Computed values

According to DFT-PBEsol, Co$_{2}$GaGe (cobalt gallium germanide) (Fm$\bar{3}$m, cubic) (uniaxially strained by +1.5% along [111]) has an a of 5.725 angstrom, a ρ$_{calc}$ of 9.215 g/cm^3, a mean nearest-neighbour (NN) spacing of 2.467 angstrom, a minimum distance from Co to its nearest neighbors of 2.466 angstrom, a longest Co bond length in the first coordination shell of 2.517 angstrom and an average transverse strain of -0.532 %.